Calculated properties

[ωB97M-V/SMD//B3LYP-D4 with no outer waters] aqueous conversion of [TaO(C4H5O4)(OH)2(H2O)2] (distorted octahedral, singlet, ligand bound by 1 carboxyl O, protonated at carboxyl O) to [Ta(C4H4O4)(OH)3(H2O)] (octahedral, singlet, ligand bound by 2 carboxyl O), balanced by liquid water; ligand, in any protonation state: succinate (remark: not checked against measurements): standard Gibbs free energy change at 25 °C = 0.1 kJ mol⁻¹
[PBE0-D3(BJ)/SMD//B3LYP-D4 with no outer waters] the aqueous conversion of [Ba(NO3)(H2O)8]⁺ (distorted capped square antiprismatic, singlet, ligand bound by 1 O) to [Ba(NO3)(H2O)7]⁺ (capped square antiprismatic, singlet, ligand bound by 2 O), balanced by liquid water; ligand, in any protonation state: nitrate (remark: not checked against measurements): standard Gibbs free energy change at 25 °C = -18.7 kJ mol⁻¹
[ωB97M-V/SMD//B3LYP-D4 with no outer waters] aqueous conversion of [Ca(H2O)9]²⁺ (tricapped trigonal prismatic, singlet) to [Ca(H2O)7]²⁺ (pentagonal bipyramidal, singlet), balanced by liquid water (remark: not checked against measurements): standard Gibbs free energy change at 25 °C = -15.8 kJ mol⁻¹
[ωB97M-V/SMD//B3LYP-D4 with no outer waters] aqueous conversion of [NbO(OH)(H2O)4]²⁺ (distorted octahedral, singlet) to [Nb(OH)3(H2O)3]²⁺ (octahedral, singlet), balanced by liquid water (remark: not checked against measurements): standard Gibbs free energy change at 25 °C = 7.7 kJ mol⁻¹
[r2SCAN-D4/SMD//B3LYP-D4 with no outer waters] aqueous conversion of [ScCl2(H2O)5]⁺ (pentagonal bipyramidal, singlet) to [ScCl2(H2O)4]⁺ (octahedral, singlet), balanced by liquid water (remark: not checked against measurements): standard Gibbs free energy change at 25 °C = -15.0 kJ mol⁻¹
[ωB97M-V/SMD//B3LYP-D4 with 12 explicit outer waters and a learned potential's vibrations] aqueous conversion of [Zr(C2H4NO2)2(OH)2(H2O)2] (dodecahedral, singlet, ligand bound by 2 amine N and 2 carboxyl O) to [Zr(C2H4NO2)(C2H5NO2)(OH)3(H2O)] (octahedral, singlet, ligand bound by 2 carboxyl O, protonated at amine N), balanced by liquid water; ligand, in any protonation state: glycinate (remark: not checked against measurements; unsure by about 10 kJ/mol): standard Gibbs free energy change at 25 °C = 29.0 kJ mol⁻¹
[ωB97M-V/SMD//B3LYP-D4 with no outer waters] aqueous conversion of [Zr(NH3)(OH)2(H2O)5]²⁺ (dodecahedral, singlet) to [Zr(NH3)(OH)2(H2O)4]²⁺ (pentagonal bipyramidal, singlet), balanced by liquid water (remark: not checked against measurements): standard Gibbs free energy change at 25 °C = -7.0 kJ mol⁻¹
[ωB97M-V/SMD//B3LYP-D4 with no outer waters] the aqueous conversion of [Ga(C4H4O6)(H2O)4]⁺ (octahedral, singlet, ligand bound by 1 alcohol O and 1 carboxyl O, protonated at alcohol O and carboxyl O) to [Ga(C4H4O6)(H2O)3]⁺ (octahedral, singlet, ligand bound by 1 alcohol OH and 2 carboxyl O, protonated at alcohol O and coordinated alcohol O), balanced by liquid water; ligand, in any protonation state: L-tartrate (remark: not checked against measurements): standard Gibbs free energy change at 25 °C = 3.3 kJ mol⁻¹
[r2SCAN-D4/SMD//B3LYP-D4 with no outer waters] the aqueous conversion of [WO(C6H4O2)(OH)2(H2O)] (distorted octahedral, singlet, ligand bound by 2 phenolic O) to [WO(C6H4O2)(OH)2] (square pyramidal, singlet, ligand bound by 2 phenolic O), balanced by liquid water; ligand, in any protonation state: catecholate (remark: not checked against measurements): standard Gibbs free energy change at 25 °C = 16.9 kJ mol⁻¹
[LC-ωPBE-D3(BJ)/SMD//B3LYP-D4 with no outer waters] the aqueous conversion of [TaO(C6H4NO2)(OH)2(H2O)] (distorted octahedral, singlet, ligand bound by 1 carboxyl O and 1 ring N) to [Ta(C6H4NO2)(OH)4] (octahedral, singlet, ligand bound by 1 carboxyl O and 1 ring N), balanced by liquid water; ligand, in any protonation state: picolinate (remark: not checked against measurements): standard Gibbs free energy change at 25 °C = -12.1 kJ mol⁻¹
[LC-ωPBE-D3(BJ)/SMD//B3LYP-D4 with no outer waters] aqueous conversion of [As(C2O4)(OH)] (trigonal pyramidal, singlet, ligand bound by 2 carboxyl O) to [As(C2O4)(OH)(H2O)] (seesaw, singlet, ligand bound by 2 carboxyl O), balanced by liquid water; ligand, in any protonation state: oxalate (remark: not checked against measurements): standard Gibbs free energy change at 25 °C = 15.6 kJ mol⁻¹
[ωB97M-V/SMD//B3LYP-D4 with no outer waters] the aqueous conversion of [Ga(C4H3O6)(H2O)3] (octahedral, singlet, ligand bound by 1 alcohol O and 2 carboxyl O, protonated at alcohol O) to [Ga(C4H4O6)(OH)(H2O)3] (octahedral, singlet, ligand bound by 1 alcohol O and 1 carboxyl O, protonated at alcohol O and carboxyl O), balanced by liquid water; ligand, in any protonation state: L-tartrate (remark: not checked against measurements): standard Gibbs free energy change at 25 °C = 11.1 kJ mol⁻¹
[ωB97M-V/SMD//B3LYP-D4 with no outer waters] the aqueous conversion of [NbO(H3SiO4)(OH)2(H2O)2] (distorted octahedral, singlet, ligand bound by 1 O, protonated at O ×3) to [NbO(H3SiO4)(OH)2(H2O)] (trigonal bipyramidal, singlet, ligand bound by 1 O, protonated at O ×3), balanced by liquid water; ligand, in any protonation state: silicate (remark: not checked against measurements): standard Gibbs free energy change at 25 °C = 6.3 kJ mol⁻¹
[ωB97M-V/SMD//B3LYP-D4 with no outer waters] the aqueous conversion of [Fe(C2H6O7P2)(OH)(H2O)3] (octahedral, sextet, ligand bound by 2 phosphoryl O, protonated at alcohol O and phosphoryl O ×2) to [Fe(C2H5O7P2)(H2O)4] (octahedral, sextet, ligand bound by 2 phosphoryl O, protonated at alcohol O and phosphoryl O), balanced by liquid water; ligand, in any protonation state: 1-hydroxyethane-1,1-diphosphonate (remark: not checked against measurements): standard Gibbs free energy change at 25 °C = 11.1 kJ mol⁻¹
[ωB97M-V/SMD//B3LYP-D4 with no outer waters] aqueous conversion of [Cu(CO3)(H2O)4] (distorted octahedral, doublet, ligand bound by 2 O) to [Cu(CO3)(H2O)3] (square pyramidal, doublet, ligand bound by 2 O), balanced by liquid water; ligand, in any protonation state: carbonate (remark: not checked against measurements): standard Gibbs free energy change at 25 °C = -6.8 kJ mol⁻¹
[ωB97M-V/SMD//B3LYP-D4 with 12 explicit outer waters and a learned potential's vibrations] the aqueous conversion of [HfF(OH)4(H2O)2]⁻ (capped trigonal prismatic, singlet) to [HfF(OH)4(H2O)]⁻ (octahedral, singlet), balanced by liquid water (remark: not checked against measurements; unsure by about 10 kJ/mol): standard Gibbs free energy change at 25 °C = 4.0 kJ mol⁻¹
[r2SCAN-D4/SMD//B3LYP-D4 with no outer waters] aqueous conversion of [Al(C6H4NO2)(H2O)4]²⁺ (octahedral, singlet, ligand bound by 1 carboxyl O and 1 ring N) to [Al(C6H5NO2)(OH)(H2O)4]²⁺ (octahedral, singlet, ligand bound by 1 carboxyl O, protonated at ring N), balanced by liquid water; ligand, in any protonation state: picolinate (remark: not checked against measurements): standard Gibbs free energy change at 25 °C = 14.0 kJ mol⁻¹
[r2SCAN-D4/SMD//B3LYP-D4 with no outer waters] the aqueous conversion of [La(H3SiO4)(H2O)7]²⁺ (square antiprismatic, singlet, ligand bound by 1 O, protonated at O ×3) to [La(H3SiO4)(H2O)5]²⁺ (octahedral, singlet, ligand bound by 1 O, protonated at O ×3), balanced by liquid water; ligand, in any protonation state: silicate (remark: not checked against measurements): standard Gibbs free energy change at 25 °C = 15.5 kJ mol⁻¹
[ωB97M-V/SMD//B3LYP-D4 with no outer waters] aqueous conversion of [Ni(C6H4O2)(H2O)4] (octahedral, triplet, ligand bound by 2 phenolic O) to [Ni(C6H4O2)(H2O)3] (square pyramidal, triplet, ligand bound by 2 phenolic O), balanced by liquid water; ligand, in any protonation state: catecholate (remark: not checked against measurements; a structure keeps a stray imaginary mode): standard Gibbs free energy change at 25 °C = 14.4 kJ mol⁻¹
[ωB97M-V/SMD//B3LYP-D4 with no outer waters] the aqueous conversion of [Mn(CH2N5)(H2O)5]⁺ (octahedral, sextet, ligand bound by 1 ring N) to [Mn(CH2N5)(H2O)4]⁺ (trigonal bipyramidal, sextet, ligand bound by 1 ring N), balanced by liquid water; ligand, in any protonation state: 5-aminotetrazolate (remark: not checked against measurements): standard Gibbs free energy change at 25 °C = 15.5 kJ mol⁻¹
[r2SCAN-D4/SMD//B3LYP-D4 with no outer waters] aqueous conversion of [Sb(C6H4O2)(OH)(H2O)] (seesaw, singlet, ligand bound by 2 phenolic O) to [Sb(C6H4O2)(OH)(H2O)2] (square pyramidal, singlet, ligand bound by 2 phenolic O), balanced by liquid water; ligand, in any protonation state: catecholate (remark: not checked against measurements): standard Gibbs free energy change at 25 °C = 7.5 kJ mol⁻¹
[PBE0-D3(BJ)/SMD//B3LYP-D4 with no outer waters] aqueous conversion of [In(N2H5)(OH)(H2O)4]³⁺ (octahedral, singlet, ligand bound by 1 amine N, protonated at amine N) to [In(N2H4)(H2O)6]³⁺ (pentagonal bipyramidal, singlet, ligand bound by 1 amine N), balanced by liquid water; ligand, in any protonation state: hydrazine (remark: not checked against measurements): standard Gibbs free energy change at 25 °C = 19.9 kJ mol⁻¹
[PBE0-D3(BJ)/SMD//B3LYP-D4 with no outer waters] aqueous conversion of [Cu(C2O4)2(H2O)]²⁻ (square pyramidal, doublet, ligand bound by 4 carboxyl O) to [Cu(C2O4)2]²⁻ (square planar, doublet, ligand bound by 4 carboxyl O), balanced by liquid water; ligand, in any protonation state: oxalate (remark: not checked against measurements): standard Gibbs free energy change at 25 °C = -3.1 kJ mol⁻¹
[ωB97M-V/SMD//B3LYP-D4 with no outer waters] aqueous conversion of [Ti(C3H3O4)2(OH)2(H2O)] (distorted octahedral, singlet, ligand bound by 3 carboxyl O, protonated at carboxyl O ×2) to [Ti(C3H2O4)(C3H3O4)(OH)(H2O)2] (octahedral, singlet, ligand bound by 3 carboxyl O, protonated at carboxyl O), balanced by liquid water; ligand, in any protonation state: malonate (remark: not checked against measurements): standard Gibbs free energy change at 25 °C = 1.2 kJ mol⁻¹
[r2SCAN-D4/SMD//B3LYP-D4 with no outer waters] aqueous conversion of [W(OH)4(H2O)2] (distorted octahedral, triplet) to [W(OH)4(H2O)] (trigonal bipyramidal, triplet), balanced by liquid water (remark: not checked against measurements): standard Gibbs free energy change at 25 °C = 6.5 kJ mol⁻¹
[ωB97M-V/SMD//B3LYP-D4 with 12 explicit outer waters and a learned potential's vibrations] aqueous conversion of [Ce(NO3)(H2O)7]²⁺ (square antiprismatic, doublet, ligand bound by 1 O) to [Ce(NO3)(H2O)7]²⁺ (tricapped trigonal prismatic, doublet, ligand bound by 2 O), ligand, in any protonation state: nitrate (remark: not checked against measurements; unsure by about 10 kJ/mol): standard Gibbs free energy change at 25 °C = 2.0 kJ mol⁻¹
[r2SCAN-D4/SMD//B3LYP-D4 with no outer waters] aqueous conversion of [Zn(C3H6NO2)(H2O)4]⁺ (octahedral, singlet, ligand bound by 1 amine N and 1 carboxyl O) to [Zn(C3H6NO2)(H2O)5]⁺ (octahedral, singlet, ligand bound by 1 amine N), balanced by liquid water; ligand, in any protonation state: β-alaninate (remark: not checked against measurements): standard Gibbs free energy change at 25 °C = 25.9 kJ mol⁻¹
[ωB97M-V/SMD//B3LYP-D4 with 12 explicit outer waters and a learned potential's vibrations] aqueous conversion of [Cu(CH3S)(H2O)2] (trigonal planar, singlet, ligand bound by 1 thiol S) to [Cu(CH3S)(H2O)2] (T-shaped, singlet, ligand bound by 1 thiol S), ligand, in any protonation state: methanethiolate (remark: not checked against measurements; unsure by about 10 kJ/mol): standard Gibbs free energy change at 25 °C = 6.0 kJ mol⁻¹
[r2SCAN-D4/SMD//B3LYP-D4 with no outer waters] the aqueous conversion of [Hf(C3H6NO2)(OH)3(H2O)] (distorted octahedral, singlet, ligand bound by 1 amine N and 1 carboxyl O) to [Hf(C3H7NO2)(OH)4(H2O)] (octahedral, singlet, ligand bound by 1 carboxyl O, protonated at amine N), balanced by liquid water; ligand, in any protonation state: β-alaninate (remark: not checked against measurements): standard Gibbs free energy change at 25 °C = -3.2 kJ mol⁻¹
[LC-ωPBE-D3(BJ)/SMD//B3LYP-D4 with no outer waters] aqueous conversion of [In(C10H12N2O8)(H2O)2]⁻ (dodecahedral, singlet, ligand bound by 2 amine N and 4 carboxyl O) to [In(C10H12N2O8)]⁻ (octahedral, singlet, ligand bound by 2 amine N and 4 carboxyl O), balanced by liquid water; ligand, in any protonation state: ethylenediaminetetraacetate (remark: not checked against measurements): standard Gibbs free energy change at 25 °C = -18.8 kJ mol⁻¹
[LC-ωPBE-D3(BJ)/SMD//B3LYP-D4 with no outer waters] the aqueous conversion of [Fe(C2H6O7P2)(H2O)4] (octahedral, quintet, ligand bound by 2 phosphoryl O, protonated at alcohol O and phosphoryl O ×2) to [Fe(C2H6O7P2)(H2O)5] (octahedral, quintet, ligand bound by 1 phosphoryl O, protonated at alcohol O and phosphoryl O ×2), balanced by liquid water; ligand, in any protonation state: 1-hydroxyethane-1,1-diphosphonate (remark: not checked against measurements): standard Gibbs free energy change at 25 °C = 22.4 kJ mol⁻¹
[ωB97M-V/SMD//B3LYP-D4 with no outer waters] aqueous conversion of [Ge(C3H3O4)(OH)3] (tetrahedral, singlet, ligand bound by 1 carboxyl O, protonated at carboxyl O) to [Ge(C3H2O4)(OH)2(H2O)2] (octahedral, singlet, ligand bound by 2 carboxyl O), balanced by liquid water; ligand, in any protonation state: malonate (remark: not checked against measurements): standard Gibbs free energy change at 25 °C = 23.3 kJ mol⁻¹